Simulation summary

Q: What does DFT-r2SCAN give for neutral v_Mg in CaMg2Pt9 in R-3m (36-atom cell, from the pure elements)?
A: The defect formation energy is 2.4 eV.

Task: estimate the DFT-r2SCAN result for neutral v_Mn in MnSe2O5 in C2/c (32-atom cell) (remark: doubtful).
Answer: theoretical widest gap near the Fermi level 1.063 eV

Q: What does DFT-HSE06 give for I_S (site 2 of 3) in Cu3PS4 in Pmn21 (3.12% I)?
A: The theoretical widest gap near the Fermi level is 1.032 eV, the theoretical gap between filled and empty levels is 1.032 eV, the net spin moment of the cell is 1 μB and the largest spin moment on one atom is 0.224 μB.

Task: estimate the DFT-r2SCAN result for Nb substituting for V (site 2 of 2) in V3Mo8 in C2/m (1 in 9).
Answer: substitution energy 0.2 eV

Q: What does DFT-PBEsol give for BaCaPtAl in R3m?
A: The density of states within about 0.4 eV of the Fermi level is 0.892 states/eV per atom, the shear modulus (Hill average) is 5.91 GPa, the Young's modulus (Hill average) is 16.39 GPa, the elastic constant C11 is 49.70 GPa, the elastic constant C12 is 37.98 GPa and the elastic constant C13 is 12.96 GPa.

Task: estimate the DFT-r2SCAN result for Ti_V (9-fold site) in MgV4O10 in Amm2 (1 in 12).
Answer: substitution energy -1.7 eV

Q: What does PET-MAD-S 1.6 (machine-learned potential) give for Se_As in ordered ScP0.25As0.25Sb0.5 in P2/m (1 in 4)?
A: The substitution energy is -0.8 eV.

Task: estimate the DFT-PBEsol result for CoPd in P-6m2.
Answer: volume 13 Å³/atom